DFT results

DFT (r2SCAN) run on In4Mg3Ba2 (Cmce, orthorhombic) finished: ⟨q_Bader⟩(Ba) = 1.11 e, ⟨q_Bader⟩(Mg) = 1.20 e, ⟨q_Bader⟩(In) = -1.46 e
DFT (r2SCAN) run on Zr5GeSb3 (P63/mcm, hexagonal) finished: ⟨q_Bader⟩(Zr) = 1.19 e, ⟨q_Bader⟩(Ge) = -1.33 e, ⟨q_Bader⟩(Sb) = -1.54 e
r2SCAN+rVV10 run on In2YNaBr6 (R3, rhombohedral) finished: ⟨q_Bader⟩(Na) = 0.87 e, ⟨q_Bader⟩(Y) = 2.09 e, ⟨q_Bader⟩(In) = 0.76 e, ⟨q_Bader⟩(Br) = -0.75 e
DFT (r2SCAN) run on Zr2PdC (Cmcm) finished: ⟨q_Bader⟩(Zr) = 1.69 e, ⟨q_Bader⟩(Pd) = -1.22 e, ⟨q_Bader⟩(C) = -2.17 e
DFT (r2SCAN) run on UB2 (uranium diboride) (P6/mmm, hexagonal) finished: ⟨q_Bader⟩(U) = 1.18 e, ⟨q_Bader⟩(B) = -0.59 e
DFT (r2SCAN) run on Au2Pd5Sc (Pbam, orthorhombic) finished: ⟨q_Bader⟩(Sc) = 1.70 e, ⟨q_Bader⟩(Pd) = -0.18 e, ⟨q_Bader⟩(Au) = -0.39 e
DFT (r2SCAN) run on AuPd3Mn (C2/c, monoclinic) finished: ⟨q_Bader⟩(Mn) = 1.01 e, ⟨q_Bader⟩(Pd) = -0.21 e, ⟨q_Bader⟩(Au) = -0.38 e
r2SCAN+rVV10 run on InTlCl3 (P-3, trigonal) finished: ⟨q_Bader⟩(Tl) = 0.78 e, ⟨q_Bader⟩(In) = 1.21 e, ⟨q_Bader⟩(Cl) = -0.66 e
DFT (r2SCAN) run on NbCa5N5 (Cm, monoclinic) finished: ⟨q_Bader⟩(Ca) = 1.43 e, ⟨q_Bader⟩(Nb) = 2.16 e, ⟨q_Bader⟩(N) = -1.87 e
DFT (r2SCAN) run on CaCuGe2 (Cmcm) finished: ⟨q_Bader⟩(Ca) = 1.41 e, ⟨q_Bader⟩(Cu) = -0.32 e, ⟨q_Bader⟩(Ge) = -0.54 e
DFT (r2SCAN) run on Zn3Ag4Sr2 (Fmmm, orthorhombic) finished: ⟨q_Bader⟩(Sr) = 1.33 e, ⟨q_Bader⟩(Ag) = -0.52 e, ⟨q_Bader⟩(Zn) = -0.19 e
r2SCAN+rVV10 run on Co2HfNb4Se12 (C2/m) finished: ⟨q_Bader⟩(Co) = 0.26 e, ⟨q_Bader⟩(Hf) = 1.49 e, ⟨q_Bader⟩(Nb) = 1.56 e, ⟨q_Bader⟩(Se) = -0.69 e
r2SCAN+rVV10 run on C9H6FeO8 (P-1, triclinic) finished: ⟨q_Bader⟩(Fe) = 0.94 e, ⟨q_Bader⟩(H) = 0.07 e, ⟨q_Bader⟩(C) = 0.89 e, ⟨q_Bader⟩(O) = -1.18 e
DFT (r2SCAN) run on Zn2AuZr2 (C2/m, monoclinic) finished: ⟨q_Bader⟩(Zr) = 1.34 e, ⟨q_Bader⟩(Au) = -1.51 e, ⟨q_Bader⟩(Zn) = -0.59 e
r2SCAN+rVV10 run on SrIn2S4 (strontium indium sulfide) (Fddd, orthorhombic) finished: ⟨q_Bader⟩(Sr) = 1.59 e, ⟨q_Bader⟩(In) = 1.34 e, ⟨q_Bader⟩(S) = -1.06 e
r2SCAN+rVV10 run on CuLaSb2 (P4/nmm, tetragonal) finished: ⟨q_Bader⟩(La) = 1.50 e, ⟨q_Bader⟩(Cu) = -0.09 e, ⟨q_Bader⟩(Sb) = -0.71 e
r2SCAN+rVV10 run on C12H10Br6CuN2O2 (P21/c, monoclinic) finished: ⟨q_Bader⟩(N) = -1.16 e, ⟨q_Bader⟩(H) = 0.30 e, ⟨q_Bader⟩(Cu) = 1.11 e, ⟨q_Bader⟩(C) = 0.10 e, ⟨q_Bader⟩(O) = -1.23 e, ⟨q_Bader⟩(Br) = -0.09 e
DFT (r2SCAN) run on Pd3NiTi (C2/m, monoclinic) finished: ⟨q_Bader⟩(Ti) = 1.52 e, ⟨q_Bader⟩(Ni) = -0.19 e, ⟨q_Bader⟩(Pd) = -0.44 e
DFT (r2SCAN) run on NbURbO6 (Imma, orthorhombic) finished: ⟨q_Bader⟩(Rb) = 0.93 e, ⟨q_Bader⟩(U) = 3.04 e, ⟨q_Bader⟩(Nb) = 2.93 e, ⟨q_Bader⟩(O) = -1.15 e
r2SCAN+rVV10 run on C10H14B2Cl4N2O4Pt (P-1) finished: ⟨q_Bader⟩(N) = -1.36 e, ⟨q_Bader⟩(H) = 0.33 e, ⟨q_Bader⟩(Pt) = 0.55 e, ⟨q_Bader⟩(B) = 2.32 e, ⟨q_Bader⟩(C) = 0.08 e, ⟨q_Bader⟩(O) = -1.43 e
r2SCAN+rVV10 run on TiLi2Cs2S4 (P42/mcm, tetragonal) finished: ⟨q_Bader⟩(Cs) = 0.81 e, ⟨q_Bader⟩(Li) = 0.88 e, ⟨q_Bader⟩(Ti) = 1.76 e, ⟨q_Bader⟩(S) = -1.29 e
r2SCAN+rVV10 run on C6H16GeI2P2 (P-1) finished: ⟨q_Bader⟩(Ge) = 0.62 e, ⟨q_Bader⟩(C) = -0.69 e, ⟨q_Bader⟩(P) = 1.76 e, ⟨q_Bader⟩(H) = 0.07 e, ⟨q_Bader⟩(I) = -0.58 e
DFT (r2SCAN) run on ScRu2Ga (P4/mmm) finished: ⟨q_Bader⟩(Sc) = 1.50 e, ⟨q_Bader⟩(Ru) = -0.85 e, ⟨q_Bader⟩(Ga) = 0.20 e
DFT (r2SCAN) run on Cu2RhFe (I-4m2, tetragonal) finished: ⟨q_Bader⟩(Fe) = 0.61 e, ⟨q_Bader⟩(Rh) = -0.59 e, ⟨q_Bader⟩(Cu) = -0.01 e
DFT (r2SCAN) run on HfY (P-6m2, hexagonal) finished: ⟨q_Bader⟩(Y) = 0.96 e, ⟨q_Bader⟩(Hf) = -0.96 e
DFT (r2SCAN) run on Sn6CoY2 (Cmmm, orthorhombic) finished: ⟨q_Bader⟩(Y) = 1.56 e, ⟨q_Bader⟩(Co) = -0.50 e, ⟨q_Bader⟩(Sn) = -0.44 e
DFT (r2SCAN) run on InNi6Sc13 (R-3m, rhombohedral) finished: ⟨q_Bader⟩(Ni) = -1.94 e, ⟨q_Bader⟩(In) = -2.60 e
DFT (r2SCAN) run on Ca4Au5Ga3 (Cm) finished: ⟨q_Bader⟩(Ca) = 1.43 e, ⟨q_Bader⟩(Au) = -1.10 e, ⟨q_Bader⟩(Ga) = -0.07 e
r2SCAN+rVV10 run on SnLa4P2 (I-42d, tetragonal) finished: ⟨q_Bader⟩(La) = 1.35 e, ⟨q_Bader⟩(Sn) = -1.77 e, ⟨q_Bader⟩(P) = -1.80 e
DFT (r2SCAN) run on Sn3GaPt4Ba2 (P-4m2, tetragonal) finished: ⟨q_Bader⟩(Ba) = 1.31 e, ⟨q_Bader⟩(Pt) = -1.17 e, ⟨q_Bader⟩(Ga) = 0.43 e, ⟨q_Bader⟩(Sn) = 0.55 e
DFT (r2SCAN) run on Mg3Ba (Cmcm, orthorhombic) finished: ⟨q_Bader⟩(Ba) = 0.99 e, ⟨q_Bader⟩(Mg) = -0.33 e
r2SCAN+rVV10 run on Ta2TeS3 (Imm2, orthorhombic) finished: ⟨q_Bader⟩(Ta) = 1.69 e, ⟨q_Bader⟩(Te) = -0.41 e, ⟨q_Bader⟩(S) = -0.99 e